Simulation summary

Task: estimate the DFT-PBEsol result for HfSn3S8 (space group R-3m) (+1.5% biaxial strain parallel to (0001)).
Answer: cell parameter a 7.431 angstrom, unit-cell edge length c 17.68 angstrom, mass density 4.662 g/cm^3, avg. NN distance r_NN 2.566 angstrom, min. Sn–1NN distance 2.582 angstrom and maximum first-shell Sn–neighbour separation r_max 2.584 angstrom

Q: What does DFT-PBE give for In2AlAs3 (space group I-4m2) (-2.4% biaxial strain parallel to (110))?
A: The cell parameter a is 4.262 angstrom, the unit-cell edge length c is 17.68 angstrom, the mass density is 4.984 g/cm^3, the avg. NN distance r_NN is 2.566 angstrom, the min. In–1NN distance is 2.635 angstrom and the maximum first-shell In–neighbour separation r_max is 2.645 angstrom.

Task: estimate the DFT-PBEsol result for Si2GeO6 (space group C222) (-1% [100] uniaxial strain).
Answer: cell parameter a 5.091 angstrom, cell length b 9.061 angstrom, unit-cell edge length c 5.701 angstrom, mass density 2.838 g/cm^3, avg. NN distance r_NN 1.629 angstrom and min. Si–1NN distance 1.612 angstrom

Task: estimate the DFT-r2SCAN result for Se (space group C2/m) (under 2 GPa pressure).
Answer: cell parameter a 6.800 angstrom, cell length b 3.772 angstrom, unit-cell edge length c 5.186 angstrom, mass density 5.919 g/cm^3, avg. NN distance r_NN 2.636 angstrom and min. Se–1NN distance 2.614 angstrom
In the lab, Se (P3121) at ambient pressure shows a density of 4.809 g/cm³ (299 K).

Task: estimate the DFT-PBE result for BaPbSn2O6 (space group Amm2).
Answer: cell parameter a 8.322 angstrom, cell length b 5.885 angstrom, unit-cell edge length c 5.926 angstrom, mass density 7.758 g/cm^3, avg. NN distance r_NN 2.190 angstrom and min. Ba–1NN distance 2.890 angstrom

Q: What does DFT-PBE give for MnCu2P (space group I41/amd)?
A: The cell parameter a is 3.523 angstrom and the unit-cell edge length c is 32.16 angstrom.

Task: estimate the DFT-PBEsol result for Hf2Ti2CrC5 (space group R-3m) (-2% biaxial strain parallel to (0001)).
Answer: cell parameter a 3.039 angstrom, unit-cell edge length c 38.09 angstrom, mass density 9.237 g/cm^3, avg. NN distance r_NN 2.140 angstrom, min. C–1NN distance 2.065 angstrom and maximum first-shell C–neighbour separation r_max 2.242 angstrom

Task: estimate the DFT-PBEsol result for cubic BAs (space group F-43m).
Answer: cell parameter a 4.778 angstrom, mass density 5.221 g/cm^3 and avg. NN distance r_NN 2.069 angstrom
Experiment gives it a = 4.777 Å and a density of 5.22 g/cm³.

Q: What does DFT-r2SCAN give for TiWSi4 (space group Amm2)?
A: The cell parameter a is 3.843 angstrom, the cell length b is 3.374 angstrom, the unit-cell edge length c is 12.89 angstrom, the mass density is 6.835 g/cm^3, the avg. NN distance r_NN is 2.545 angstrom and the min. Ti–1NN distance is 2.617 angstrom.

Task: estimate the DFT-PBEsol result for a sheet of HfVSe4 (uniaxial Δa/a_0 = +0.5%, with a the shortest lattice vector).
Answer: cell parameter a 3.531 angstrom, cell length b 6.097 angstrom, avg. NN distance r_NN 2.541 angstrom, geometric thickness (center to center of the outermost atoms) 3.221 angstrom, min. Hf–1NN distance 2.628 angstrom and maximum first-shell Hf–neighbour separation r_max 2.628 angstrom

Task: estimate the DFT-PBE result for ZnSiN2 (space group P3m1).
Answer: cell parameter a 3.076 angstrom, unit-cell edge length c 5.266 angstrom, mass density 4.675 g/cm^3, avg. NN distance r_NN 1.795 angstrom, min. N–1NN distance 1.664 angstrom and maximum first-shell N–neighbour separation r_max 2.118 angstrom

Task: estimate the PBE+U result for Cr2As2O7 (space group C2/m).
Answer: cell parameter a 7.325 angstrom, cell length b 8.746 angstrom, unit-cell edge length c 4.959 angstrom and lattice parameter β (conventional cell) 108.7 deg